First-principles data

vacancy-ordered double perovskite Rb2SeBr6 | HSE06 | calculated direct gap E_g,dir: 2.911 eV | hole effective mass m_h* harmonically averaged over directions: 1.845 m_0
hexagonal IrNi5 [P-62m, No. 189], ε_biax = -0.75% in the (0001) plane | LDA | average DOS within approximately ±0.2 eV of the Fermi level: 1.707 states/eV per atom | spin polarisation of the electronic states near the Fermi level: -37.00 % | maximum local spin moment: 0.647 μB | magnetocrystalline anisotropy energy (MAE, easy axis positive): 0.478 meV/atom | K_MCA (> 0 for an easy axis): 7.169 MJ/m³ | orbital contribution to the magnetic moment of the most magnetic element: -0.017 μB
NbB [Pnma] | r²SCAN | heat of formation: -0.85 eV atom⁻¹
MgZrRuRh [P-42m] | AM05 (remark: doubtful: it includes the strain energy of another functional's geometry) | heat of formation: -0.49 eV atom⁻¹
tetragonal Ti10FeCo [I4/mmm, No. 139] | SevenNet-0 (machine-learned potential) | G_H: 22.14 GPa | Young's modulus (Voigt–Reuss–Hill average): 62.82 GPa | elastic constant C11: 163.0 GPa | elastic constant C12: 116.4 GPa | elastic constant C13: 121.6 GPa | elastic constant C33: 129.4 GPa
SrCd4O5 [C2/m] | MACE-MPA-0 (machine-learned potential) | heat of formation: -1.50 eV atom⁻¹
Zr2AlO [P63/mmc] | r²SCAN | mass density: 5.847 g/cm^3 | mean nearest-neighbour distance: 2.474 angstrom | lattice parameter a: 3.134 angstrom | unit-cell parameter c: 15.05 angstrom | mean bond length between the Zr site and its 3 nearest neighbours: 2.321 angstrom
hexagonal BaAl2O4 (barium aluminum oxide) [P6322, No. 182], +2.4% strain along [0001], no Poisson relaxation | PBEsol | effective mass of electrons: 0.43 m_0
tetragonal Pb2Sn2SeS3 [I4/mmm, No. 139] | HSE06 | calculated electronic band gap: 0.00 eV
cubic CrCo3S4 [P-43m, No. 215], ε_biax = -1% in the (001) plane | PBEsol (remark: doubtful: the average over energy may be far from the value at the Fermi level itself, and can even change the other way) | average DOS within approximately ±0.2 eV of the Fermi level: 0.854 states/eV per atom
tetragonal TiMn2Fe5 [I4/mmm, No. 139] | PBEsol (remark: doubtful: it relaxed to a cell whose proportions differ from the given one's by over 8%) | average DOS within approximately ±0.2 eV of the Fermi level: 1.060 states/eV per atom | spin polarisation of the electronic states near the Fermi level: -11.15 % | G_H: 87.77 GPa | Young's modulus (Voigt–Reuss–Hill average): 227.6 GPa | elastic constant C11: 278.7 GPa | elastic constant C12: 225.0 GPa
wurtz-stannite CZSiS | mBJ | median optical transition energy: 6.852 eV
orthorhombic CaCu2SiSe3Te [Amm2, No. 38], Cm atomic arrangement with 41% mixed pairs | r²SCAN | effective mass of electrons: 0.24 m_0
Sr2VNbO6 [C2/m], spins ferromagnetic | HSE06 (remark: doubtful) | calculated electronic band gap: 0.54 eV
HfFe2Al [Fm-3m] | HISS | average DOS within approximately ±0.2 eV of the Fermi level: 0.429 states/eV per atom | spin polarisation of the electronic states near the Fermi level: -99.20 % | maximum local spin moment: 0.699 μB
trigonal Pt2Al3 [P-3m1, No. 164], uniaxially strained by +2% along [11-20] | HSE12s | average DOS within approximately ±0.2 eV of the Fermi level: 0.157 states/eV per atom